With r2SCAN ΔSCF on r2SCAN+rVV10 geometries, we obtain for a Si atom (in a molecule with no bond to the surface; bonded to 3 O and C) of intact adsorbed (3-aminopropyl)triethoxysilane on silylated SiO$_{2}$ (α-cristobalite, (101) face) with 2.4 –OSi(CH₃)₃ and 2.4 residual OH per nm² (coverage 0.61 per nm²) (remark: its lab check passed, but had no case like this; one of several forms of this termination) a Si 2p3/2 BE (vs. E$_{vac}$ of the adsorbate-free surface, one-point calibration to experiment) of 106.50 eV, a Si 2p3/2 core-level shift with respect to the substrate line of -1.34 eV, a ΔBE_initial(Si 2p3/2) vs. substrate peak of -1.20 eV and a Si 2p3/2 final-state shift vs. the substrate line of -0.14 eV. Calculations on an C atom in an interstitial position near the boundary between nitrided SiO$_{2}$ and 4H-SiC polar faces (5.5 Å into the amorphous SiO2 from interface 1, the Si face, (0001), of 4H-SiC against nitrided SiO2, bonded to 1 O + 1 Si at charge +2, bonded to 1 O + 2 Si at charge -1) with HSE06 hybrid DFT (remark: one site in one model; a metastable level; includes a wider rearrangement of the stack; this method missed its lab check; includes rebonding) yield a vertical (+2 → +1) level relative to the valence band maximum of 4H-SiC of 2.81 eV, a lattice relaxation energy following the vertical +2 → +1 transition of 1.94 eV and a mass-weighted displacement ΔQ between charge states +2 and +1 of 9.7 amu^½ Å. With r2SCAN+rVV10, we obtain for the etch step (*Ge)GeH2(OH) + HF(g) + H2O(g) → *GeH + GeH2F(OH)(g) + H2O(g) (HF breaking the last Ge-Ge back bond, with H2O as the proton's relay) on H-terminated Ge(111) (one H per surface Ge atom) (1.25 nm² cell) a change in outward dipole moment per cell after the reaction step and removal of any gaseous product, relative to the surface before the step of 0.14 e Å. Calculations on the reaction Si-H* + GaEt3 → Si-Et* + GaHEt2 (ligand's swap with surface hydrogen) on H-terminated Si(100)-(2×1) with one H per dimer atom (1.18 nm² cell) with r2SCAN+rVV10 (remark: not checked against measurements) yield a binding energy of the reactant to the surface (negative if bound) of -0.63 eV, an overall reaction energy ΔE (isolated reactants → isolated products) of -0.21 eV, an E(separated products) − E(separated reactants) at the best site found of -0.27 eV, an E(adsorbed products before desorption) − E(separated reactants) of -0.66 eV and a desorption energy of the gas-phase product of 0.45 eV. Calculations on a C atom (bonded to 3 F and C; one of 2 alike) of intact adsorbed hexafluoroacetylacetone (enol) on Ru(0001) surface with a 1/4 ML p(2×2) oxygen adlayer in hcp hollow sites (coverage 0.99 per nm²) with PBEsol ΔSCF on r2SCAN+rVV10 geometries (remark: not checked against measurements) yield a core-level C 1s binding-energy shift (relative to C bonded to 3 F and C in gaseous Hhfac, a mean over 2 such atoms, after adding the adsorbate-free surface's work function) of -2.36 eV. Calculations on an In atom (neighbours O at 2.03, 2.08, 2.14 and 2.51 Å; H at 1.78 Å; nearest metal Zn at 2.94 Å; 1.78 Å from the defect) at an O vacancy holding one H (charge +1; as H on metal; the missing O was bonded to 3 In; nearest metals In at 2.0 Å, In at 2.3 Å, In at 3.4 Å, In at 3.6 Å and In at 3.8 Å) in indium zinc oxide (amorphous, 2 In per 1 Zn) with HSE06 on r2SCAN geometries (remark: such values missed their lab check, which had only other elements; a learned potential made the glass) yield a C_Q (e²qQ/h) of ¹¹⁵In of -216 MHz and an electric-field-gradient (EFG) asymmetry η of 0.57. With dielectric-dependent r2SCAN hybrid on r2SCAN geometries, we obtain for gallium on the aluminum sublattice at the Al-core 30° Shockley partial dislocation in cubic aluminum antimonide AlSb (F$\bar{4}$3m, no. 216) (Burgers vector 1/6⟨112⟩, line along ⟨110⟩, glide plane (111), core structure: glide set, with its core atoms paired along the line, one defect per 17.5 Å of line) (remark: the same calculation in r2SCAN missed its lab check in Si) a dislocation binding energy of the defect with charge 0, positive if attractive of 0.21 eV. With PBEsol on r2SCAN+rVV10 geometries, we obtain for a short-circuited Mo(110)/wurtzite Al$_{0.67}$Sc$_{0.33}$N(0001)/Mo(110) capacitor (8 cation planes thick, ordered alloy with zigzag chains of the rarer cation, bcc Mo strained to fit the film, abrupt single-domain model, with Nb in place of the metal of the electrode's first plane at its top interface) (remark: not checked against measurements; such voltages were far off in lab checks, mostly with the wrong sign) a built-in potential at zero displacement field (top minus bottom electron barrier) of -0.20 V. With r2SCAN on HSE06 geometries, we obtain for the Hf–vacancy complex (HfLa–VO) in hexagonal La$_{2}$O$_{3}$ (P$\bar{3}$m1, no. 164) (charge -2, spin 3/2, on the O site with 4 La at a mean 2.39 Å, about C3v symmetry) (remark: the ground state is unsure) a N↑ − N↓ summed over all Hf atoms of 0.21 electrons, a N↑ − N↓ summed over all La atoms of 1.87 electrons and a N↑ − N↓ summed over all O atoms of 0.91 electrons. Calculations on O$_{3}$ on an initially clean (110) surface of InAs (coverage 0.64 per nm², intact) with RPBE-D3//r2SCAN+rVV10 (remark: the same calculation in r2SCAN+rVV10 missed its lab check; at best metastable, as a reacted form is lower in r2SCAN+rVV10; a bond of the surface opens) yield an adsorption energy (negative if bound) of -1.79 eV. With ωB97X-D3(BJ), we obtain for gas-phase abstraction from RuF5 by GeH3 to form RuF4 and GeH3F a Hirshfeld charge q(Ru) in the first product of 0.99 e, a Ge–F internuclear separation for the new bond in the second-listed product of 1.75 Å, a Mayer bond order of the new Ge-F bond in the second product of 0.92 and a Hirshfeld atomic charge of Ge in the second reaction product of 0.41 e. Calculations on an O atom (bonded to 3 In and 1 Zn; 3.51 Å from the defect) at an O vacancy holding one H (charge -1; as H on metal; the missing O was bonded to 4 In; nearest metals In at 1.7 Å, In at 2.4 Å, In at 2.4 Å, In at 2.8 Å and Zn at 3.4 Å) in indium zinc oxide (amorphous, 5 In per 1 Zn) with LAK on r2SCAN geometries (remark: such values missed their lab check; a learned potential made the glass; metals trap two of the electrons, and in HSE06 such forms are almost never as stable as charge +1) yield a C_Q (e²qQ/h) of ¹⁷O of -1.17 MHz. With rev-vdW-DF2, we obtain for the band of the symmetric Al-C stretch of CH3 bonded to Al (mixed with the rock of CH3 bonded to Al; one mode per cell) at the reacting site before the step O-H* + O-AlMe2* → (O)2AlMe* + CH4 (earlier: AlMe3 monomer binds at O-H and loses Me as CH4) on amorphous InGaZnO$_{4}$ with 6.9 OH/nm² (1.2 nm² cell) (remark: one small patch, and a learned potential made the glass) a ⟨d⟩ of the stretching bonds of 1.977 Å. Calculations on the 12 O atoms (those within 4 Å of the defect) at an O vacancy (charge +2; the missing O was bonded to 1 In, 2 Ga and 1 Zn; nearest metals In at 2.3 Å, Zn at 2.4 Å, Ga at 2.6 Å, Ga at 2.7 Å and Ga at 3.1 Å) in amorphous multicomponent oxide with In, Ga and Zn cations in a mole ratio of 3:2:1 with r2SCAN meta-GGA (remark: not checked against measurements; a learned potential made the glass; without the cell's charged background, about 0.2 eV higher per unit of positive charge) yield an average O 1s XPS binding-energy shift (initial-state approximation, referenced to the same atoms without the defect) of 0.03 eV. With DD-PBE0 on HSE06 geometries, we obtain for the Ga–Sc complex (GaZr–ScZr) in monoclinic ZrO$_{2}$ (charge -1, spin 1/2, about C1 symmetry, nucleus: Sc with 7 O at 2.06 to 2.29 Å, part of the defect, 2.29 Å from the atom with the most spin) (remark: this charge is never the stable one) a net spin within the atom's Voronoi cell of -0.008 electrons. Calculations on a P-for-Si substitution (PSi) in orthorhombic Si$_{2}$ON$_{2}$ (Cmc2$_{1}$, no. 36) with r2SCAN meta-GGA (remark: this charge state isn't settled) yield a QTAIM charge of the P atom with the defect in the -5 charge state of -0.61 e. With r2SCAN meta-GGA, we obtain for antipolar orthorhombic (Pbca) Hf0.5Zr0.5O2 with Ba on 3.12% of the cation sites and compensating vacancies on 1.56% of the O sites (clamped to the polar phase's (111) plane at -1% biaxial strain, in its own lowest orientation, one quasi-random Zr16Hf15BaO63 cell) (remark: not checked against measurements) an energy difference from the polar Pca2_1 film, E − E$_{film}$(Pca2_1) of -19.7 meV per formula unit. Calculations on an ordered monolayer of the phosphonic acid C11H25O4P (R-PO(OH)2 → RPO3H* + ½ H2, R = 11-hydroxyundecyl) on (111) face of bare aluminum with optB88-vdW on rev-vdW-DF2 geometries (remark: not checked against measurements; a thicker slab binds a little more weakly; a small difference, which magnifies errors) yield a differential reaction energy per molecule from 3.63 to 4.15 molecules/nm² (negative = favorable) of -4.1 eV and a differential reaction energy per molecule from 4.15 to 4.84 molecules/nm² (negative = favorable) of -3.4 eV. Calculations on a vacant N lattice site in indium nitride InN (charge +1, no free-carrier scattering, 1e20 defects/cm³, averaged over directions) with r2SCAN + T-matrix and Boltzmann transport (remark: this method missed its lab check on dopants that give free carriers; the defect's scattering is probably a little low; a lower structure may have been missed; this charge state may not be the stable one) yield a lattice thermal conductivity (LTC) at T = 200 K of 54.2 W/(m·K), a lattice thermal conductivity (LTC) at T = 400 K of 32.7 W/(m·K) and a lattice thermal conductivity (LTC) at T = 600 K of 24.0 W/(m·K). With PBEsol ΔSCF on r2SCAN+rVV10 geometries, we obtain for a C atom (bonded to 3 H and N; one of 4 alike) of intact adsorbed Hf(NEtMe)4 on hydroxylated ($\bar{1}$11) surface of monoclinic HfO$_{2}$ (2.3 terminal OH/nm², 2.3 bridging OH/nm², 2.3 H$_{2}$O/nm²) (coverage 0.76 per nm²) (remark: not checked against measurements; at best metastable, as a reacted form is lower; a bond of the surface opens) a core-level C 1s binding-energy shift relative to C bonded to 3 H and N in gaseous Hf(NEtMe)4, a mean over 4 such atoms of -0.88 eV. With r2SCAN meta-GGA, we obtain for an O atom (bonded to 4 In at 2.09 to 2.60 Å) in amorphous multicomponent oxide with In, Ga and Zn cations in a mole ratio of 10:1:1 (defect-free, quenched sample 6) (remark: such values missed their lab check; a learned potential made the glass) a C_Q (e²qQ/h) of ¹⁷O of -2.21 MHz and an electric-field-gradient (EFG) asymmetry η of 0.59. Calculations on gaseous GeMe3(CF3) (name: trimethyl(trifluoromethyl)germane) with binary-encounter-Bethe (BEB) theory on G0W0 levels//ωB97X-D3(BJ) (remark: not checked against measurements) yield an electron energy at the ionization cross section maximum of 85 eV. Calculations on an O atom (bonded to 4 In; 2.87 Å from the defect) at an O vacancy (charge +2; the missing O was bonded to 4 In; nearest metals In at 2.1 Å, In at 2.3 Å, In at 2.6 Å, In at 2.7 Å and In at 3.3 Å) in amorphous In2O3 with LAK on r2SCAN geometries (remark: such values missed their lab check; a learned potential made the glass) yield a C_Q (e²qQ/h) of ¹⁷O of 2.49 MHz. With HSE06 on r2SCAN geometries, we obtain for a Zn atom (bonded to 5 O; to 4 O without the defect; 2.55 Å from the defect) at interstitial H (charge -1; as a hydroxyl; nearest metals Ga at 2.5 Å, Zn at 2.5 Å, Zn at 2.6 Å, Ga at 2.7 Å and In at 2.9 Å) in amorphous multicomponent oxide with In, Ga and Zn cations in a mole ratio of 1:3:2 (remark: such values missed their lab check; a learned potential made the glass; metals trap two of the electrons, and in HSE06 such forms are almost never as stable as charge +1; includes a lasting rearrangement of the glass) a ⁶⁷Zn quadrupole coupling constant (C_Q) of -17.1 MHz.